Computed values

With B2GP-PLYP-D3(BJ)//ωB97X-D3(BJ), we obtain for the gas-phase ion-pair formation e⁻ + BCl(NMe2) → BCl⁻ + NMe2⁺ + e⁻ (remark: not checked against measurements; a ground state's spin is unsure; the ion is taken intact, though it has a lower isomer) a thermodynamic energy threshold E_thr at 0 K of 12.66 eV.
With r2SCAN+rVV10, we obtain for the reaction Si-H + H2S → Si-SH + H2 of one molecule with one Si-H bond in Si44N62H26 model of a-SiN:H with 20% hydrogen content (for a single site chosen for its low-energy transition state, bond length 1.47 Å, the Si under attack bound to 1 H and 3 N and the departing H to 1 Si) (remark: not checked against measurements; the glass is a bond-switching model) a ΔE(free molecule + empty glass → pre-reaction complex) of -0.74 eV.
With HSE06 on r2SCAN geometries, we obtain for a Zn atom (neighbours O at 1.88, 1.99, 2.03 and 2.08 Å; nearest metal Zn at 2.94 Å; 3.68 Å from the defect) at an O vacancy (charge +2; the missing O was bonded to 4 In; nearest metals In at 2.2 Å, In at 2.5 Å, In at 2.6 Å, In at 2.6 Å and Zn at 2.9 Å) in amorphous indium-zinc oxide (1:3 In:Zn) (remark: such values missed their lab check; a learned potential made the glass) a nuclear quadrupole coupling constant C_Q of ⁶⁷Zn of -24.1 MHz and an asymmetry ηQ of the quadrupole coupling tensor of 0.24.
With hybrid DFT (HSE06), we obtain for a Ga vacancy near the interface of amorphous SiO2 on amorphous InGaZnO4 (model 2) (2.4 Å deep in a-InGaZnO4, measured from interface 1) (remark: one site in one model; a metastable level; the glass itself may hold the carrier; the defect moves or rebonds away from this site; includes a wider rearrangement of the stack; this method missed its lab check) a (+1/0) charge transition level above the VBM of amorphous InGaZnO4 of 2.00 eV, a (0/-1) charge transition level above the VBM of amorphous InGaZnO4 of 1.77 eV and a (-1/-2) charge transition level above the VBM of amorphous InGaZnO4 of 2.44 eV.
Calculations on the reaction Co(CH3C(O)CHC(CH2)O)(acac)2* → Co(acac)2* + CH3C(O)CHC(CH2)O* on Co/Si-terminated CoSi(100) (acac: acetylacetonate) with rev-vdW-DF2 (remark: the barrier may be too low, as DFT didn't follow the whole path; the barrier may be far too high, as the path may not begin at the reactant's lowest pose) yield a dTS(Co-O), breaking bond of 2.81 angstrom, a magnitude of the imaginary frequency at the transition state in the rigid-slab approximation of 37 1/cm, a net Bader charge on the adsorbate in the activated complex of -1.98 e and a zero-point vibrational energy correction to the forward reaction barrier of -0.11 eV.
With r2SCAN+rVV10//rev-vdW-DF2, we obtain for the reaction Rh(CH3C(O)CHC(CH2)O)(acac)2* → Rh(acac)2* + CH3C(O)CHC(CH2)O* on Rh(111) precovered with 15.9 Si per nm² (1.57 nm² cell, acac: acetylacetonate) (remark: the same calculation in rev-vdW-DF2 missed its lab check on clean surfaces' barriers; the saddle has no imaginary mode on a rigid slab; the saddle is mainly another motion than the bond's breaking; the slab's lower magnetic state isn't used; it binds differently on the clean surface; the clean surface's cell may differ in width) a ΔETS relative to the clean surface (gas-phase reference for both) of 0.05 eV.
With hybrid DFT (HSE06), we obtain for a substitutional chlorine impurity (Cl_O) in amorphous In-Ga-Zn-O of composition In:Ga:Zn = 4:1:1 (O site, original bond lengths 2.02 Å (Zn) and 2.16, 2.16, 2.39 Å (In), Fermi energy at the CBM, relative to ½Cl2 and ½O2) (remark: a learned potential made the glass; not checked against measurements; one site in one model) an energy of formation for charge state +1 of 1.07 eV and an energy of formation for charge state -1 of 2.99 eV.
With DFT (r2SCAN), we obtain for fcc Cu Σ5(310)[001] STGB (Bi on a host site at the boundary) (Bi at one atom per 0.20 nm² of GB, loading along the GB normal at 0 K, no Poisson relaxation, 40-site bicrystal cell, narrowest dimension 3.6 Å, GB separation 12 Å, strain from clean bicrystal length L0, σ > 0 in tension) a normal stress under 15.75% tensile strain of 10.1 GPa, a normal stress under 16.5% tensile strain of 10.3 GPa and a normal stress under 18% tensile strain of 10.4 GPa.
Calculations on an unsupported 5-cation-layer HfO2 (111) slab cleaved from the monoclinic P21/c phase (pristine surface) with r2SCAN+rVV10 (remark: this method missed its lab check) yield a cation interlayer relaxation Δd_1,2 vs. bulk (counted from the surface inward, top and bottom averaged) of -0.3 % and a cation interlayer relaxation Δd_2,3 vs. bulk (counted from the surface inward, top and bottom averaged) of 0.2 %.
With r2SCAN with HSE06 band edges, we obtain for interstitial Cr in w-AlN (remark: a lower state may be missing; an unsure finite-size correction) a zero-phonon transition energy for hole capture by the q = +1 defect of 2.89 eV, an E_rel (h⁺ capture at q = +1) of 0.74 eV, a mean phonon energy of the q → q + 1 hole-capture transition with q = +1 of 88 meV, a lower limit of the Huang-Rhys parameter for hole capture at q = +1 of 8.4, a classical barrier for nonradiative hole capture in charge state +1 of 1.56 eV and a spectral width of the emission at T = 300 K (h⁺ capture, initial q = +1) of 0.62 eV.
With LAK on r2SCAN geometries, we obtain for an O atom (neighbours Ga at 1.87 Å (which has 4 O), Zn at 2.01 Å (5 O), In at 2.14 Å (4 O); 5.27 Å from the defect) at an O vacancy holding one H (charge 0; as H on metal; the missing O was bonded to 2 Ga and 1 Zn; nearest metals Ga at 1.9 Å, Zn at 1.9 Å, Ga at 2.5 Å, Ga at 3.2 Å and In at 3.4 Å) in amorphous indium gallium zinc oxide with an atomic ratio of In:Ga:Zn = 1:3:2 (remark: a learned potential made the glass; this form is never the stable one in HSE06) a s-orbital spin population in the atom's PAW sphere of 0.012 electrons and a p-electron spin moment of the atom within its PAW sphere of 0.093 electrons.
Calculations on the reaction F(g) → F(surface) on F-adsorbed Al(100) (θ = 6.3 F/nm², initially adsorbate-free surface) (simulation cell with a 1.27 nm² cross-section parallel to the surface) with rev-vdW-DF2//r2SCAN+rVV10 (remark: r2SCAN+rVV10 missed its lab check; a rebuilt layer, which a real surface needn't reach) yield an average reaction energy from zero to this coverage of -5.70 eV.
Calculations on a substitutional chlorine impurity (Cl_O) in amorphous In-Ga-Zn-O of composition In:Ga:Zn = 5:1:6 (O site, d(O–Zn) = 1.91, 1.93, 1.94, 1.98 Å in the pristine structure) with DD-PBE0 (remark: a learned potential made the glass; not checked against measurements; one site in one model) yield a ΔE for filling V_O with ½Cl2 (q = 0 → +1, EF = E_CBM, negative if favorable) of -1.32 eV and a ΔE for filling V_O with ½Cl2 (q = +2 → +1, EF = E_CBM, negative if favorable) of -2.17 eV.
With transition-state theory on optB88-vdW//r2SCAN+rVV10, we obtain for bis(cyclopentadienyl)ruthenium adsorbed on a full inhibitor layer of trimethoxy(propyl)silane (bound by Si(nPr)(OMe)3 → SiC5H13O2* + CH3O*; 1.7 per nm²) on bare (100) face of TiN (cell footprint 1.78 nm²) (remark: not checked against measurements; with estimated vibrations) an Arrhenius E_des for intact molecular desorption at 250 °C of 0.49 eV, a log10 of the first-order rate constant for molecular desorption in s⁻¹ at 150 °C of 10.4, a log10 of the first-order rate constant for molecular desorption in s⁻¹ at 250 °C of 11.5 and a log10 of the first-order rate constant for molecular desorption in s⁻¹ at 350 °C of 12.3.
With ωB97M-V/SMD//B3LYP-D4 with 12 explicit outer waters and a learned potential's vibrations, we obtain for the aqueous conversion of [Ga(H2NSO3)(H2O)5]²⁺ (octahedral, singlet, ligand bound by 1 sulfuryl O) to [Ga(H2NSO3)(H2O)5]²⁺ (octahedral, singlet, ligand bound by 1 amide N) (ligand, in any protonation state: sulfamate) (remark: not checked against measurements; unsure by about 10 kJ/mol) a standard Gibbs energy difference (products − reactants) at 25 °C of 2.0 kJ/mol.
Calculations on an O atom (bonded to 3 Pt of the surface) of the adsorbed product of the step RuO4 → RuO3* + O* on clean Pt(111) surface (θ = 0.94 nm⁻²) with PBEsol ΔSCF on r2SCAN+rVV10 geometries (remark: not checked against measurements; the program warned about the relaxation's electronic state; the product may have lower forms) yield an O 1s BE shift (after adding the work function of the surface without adsorbates, reference: O attached to Ru in RuO4 vapor) of -3.30 eV.
With PBE0-D3(BJ) on r2SCAN+rVV10 geometries, we obtain for the reaction Si-C + HCl → Si-Cl + H-C of one molecule with one Si-C bond in organosilicate glass (SiCOH) with CH2 as a quarter of its bridges (modelled as Si32C16O48H32) (at one 1.9 Å bond picked for a low product, with the attacked Si bonded to 1 O and 3 C, and the leaving C to 2 H and 2 Si at angles of 108°, 109° and 117° to the bond) (remark: barely checked against measurements; the glass is a bond-switching model; probably about 0.2 eV too low, to judge by coupled cluster on molecules) a transition-state energy relative to the gas-phase molecule and pristine glass of 2.12 eV and an ETS − E(lowest state of the molecule beside the bond) of 2.35 eV.
Calculations on the gas-phase dissociative electron attachment e⁻ + CHF=CH → CHF + CH⁻ (parent molecule: 2-fluorovinyl radical) with CCSD(T)//ωB97X-D3(BJ) (remark: not checked against measurements) yield a thermodynamic energy threshold E_thr at 0 K of 5.08 eV.
Calculations on LaLuO3 perovskite ((001)-oriented film under +3% biaxial strain, space group P21/m) with DFT (LDA) (remark: not checked against measurements) yield an energy of the strained cell relative to the stress-free cell of 105.3 meV per formula unit and a mean of the two in-plane principal stresses (tension taken as positive) of 7.8 GPa.
Calculations on off-center Si on La's site in LaSi2 (I41/amd) with r2SCAN + defect scattering theory (remark: not checked against measurements) yield an isotropic average of the dilute-limit defect resistivity per at.% of 15.1 μΩ cm per at.%, a dρ_0,a/dc (c → 0) of 14.6 μΩ cm per at.% and a c-axis residual resistivity per atomic percent in the dilute limit of 16.1 μΩ cm per at.%.
With r2SCAN+rVV10 in VASP, we obtain for AlMe3 adsorbed on a free monolayer of MoS2, with one top S in 16 missing (non-dissociative adsorption, θ = 0.72 nm⁻²) (remark: not checked against measurements) an Ead with ½ E(Al2Me6) as the gas-phase reference of -0.09 eV.
With r2SCAN+rVV10, we obtain for the reaction Si (adatom) + Ga (top layer) → Si (top layer) + Ga (adatom) (an adatom's exchange into the top layer) on clean GaN (10-10) (cell cross-section 1.32 nm² parallel to the surface) a lower bound on ν‡ (imaginary mode, absolute value) of 95 1/cm.
With rev-vdW-DF2, we obtain for H adatom on Ru(10-15) precovered with 8.9 O atoms per nm² (1.35 nm² of surface per periodic cell) (remark: this method missed its lab check on clean surfaces; the search may have missed a lower arrangement of the layer) a formation energy referenced to gas-phase H2 of -0.18 eV and an adsorption energy relative to that on the clean surface (positive = destabilized) of 0.46 eV.
With RPBE on r2SCAN+rVV10 geometries, we obtain for one Mn atom on free-standing monolayer 1T-TiS2 with two S vacancies, one in each face and as close as they can be (remark: the same calculation in r2SCAN+rVV10 missed its lab check; includes a lasting relaxation of the sheet; the empty opening is metastable) a maximum binding energy over all sites, relative to the free atom (positive = bound) of 2.74 eV, a saddle-point energy for permeation relative to the free atom of -1.84 eV, a ΔE at the most stable site, relative to an adatom on the defect-free sheet of 0.28 eV and an energy at the top of the pass-through path measured from the adatom state on the pristine monolayer of 1.18 eV.
Calculations on an O atom (neighbours Ga at 1.81 Å (which has 4 O), Zn at 1.91 Å (4 O), Zn at 1.94 Å (4 O); 3.72 Å from the defect) at an O vacancy holding one H (charge +1; as H on metal; the missing O was bonded to 2 Ga and 1 Zn; nearest metals Ga at 1.7 Å, Zn at 2.9 Å, Ga at 3.0 Å, Zn at 3.4 Å and Zn at 3.4 Å) in amorphous Ga-Zn oxide (Ga:Zn = 1:2) with HSE06 ΔSCF on r2SCAN geometries (remark: not checked against measurements; a learned potential made the glass; without the cell's charged background, about 0.2 eV higher per unit of positive charge) yield an O 1s core-level binding energy shift relative to the O average in the defect-free film of 0.11 eV.
With optB88-vdW//rev-vdW-DF2, we obtain for the reaction MoCl2* + H* → MoCl* + HCl* on Mo/Si-terminated tetragonal MoSi2(110) (remark: the same calculation in rev-vdW-DF2 missed its lab check) an E_act vs. separately adsorbed reactants of 1.80 eV.
With r2SCAN+rVV10, we obtain for a shorted ZrO2 FeCAP (Pca21 phase, (001) orientation) with CoAl(110) on both sides (8 cation layers, mismatch taken up by straining the CsCl-type CoAl, abrupt interfaces, no domain walls, P = 0 taken at cubic fluorite) (remark: not checked against measurements; the electrode is strained by up to 6.5%) a P⊥(mid-film)/P⊥(bulk) of 120 %.
With PBEsol on r2SCAN+rVV10 geometries, we obtain for a shorted capacitor of tetragonal (P4mm) PbTiO3 (001) between Pt(001) electrodes (17 cation planes thick, ending in TiO2, fcc Pt strained to fit the film, abrupt single-domain model, with Nb in place of all the outermost cations at its top interface) (remark: not checked against measurements) an areal energy difference ΔE/A (polarised up minus polarised down) of -0.53 J m-2.
With ωB97X-D3(BJ), we obtain for the transition state of the gas-phase protolysis Si(CH3)3(N(CH3)2) + N2H4 → Si(CH3)2(N(CH3)2)(NHNH2) + CH4 (singlet PES) a magnitude of the imaginary wavenumber of 1038 1/cm and a Σq_Hirshfeld (atoms of reactant 1) of -0.18 e.
With RPBE on rescaled r2SCAN geometries, we obtain for the bound Cl–vacancy pair, with the vacancy on the Al site, in cubic RuAl (Pm-3m, cubic) (Cl coordinated by 8 Ru and 6 Al, vacancy formation energy included, Cl from HCl releasing H2, removed Al referenced to elemental Al) (remark: not checked against measurements) a heat of solution without zero-point correction of 5.47 eV and an impurity solution energy after r2SCAN zero-point correction of 5.45 eV.
With r2SCAN-D4//rev-vdW-DF2, we obtain for gaseous La2(C4H14NSi2)6 in the saturated vapor over solid La2(C4H14NSi2)6 (C4H14NSi2 has SMILES C[SiH](C)[N-][SiH](C)C) (molecular solid, P-1, 2 f.u. per primitive cell) (remark: the same calculation in rev-vdW-DF2 missed its lab check on differences between like compounds; melting and decomposition are ignored; this method overstates metal-organics' vapor pressures, on average over tenfold) a mole fraction x at the 1 Torr vapor-pressure temperature of 2.6e-05.
Calculations on a freestanding (101)-oriented tetragonal Hf0.5Zr0.5O2 (P42/nmc) thin film with a thickness of 5 cation layers (indices based on a 3.6 × 3.6 × 5.2 Å unit cell, layered Hf/Zr ordering, 1 adsorbed H2O per face, 45 Å² surface cell) with r2SCAN+rVV10 (remark: not checked against measurements; sensitive to the arrangement of H) yield a vertical distance from cation layer 1 to cation layer 2, counted from the face where the vacuum level is higher of 2.927 angstrom, a vertical distance from cation layer 2 to cation layer 3, counted from the face where the vacuum level is higher of 2.947 angstrom, a vertical distance from cation layer 3 to cation layer 4, counted from the face where the vacuum level is higher of 2.944 angstrom and a vertical distance from cation layer 4 to cation layer 5, counted from the face where the vacuum level is higher of 2.933 angstrom.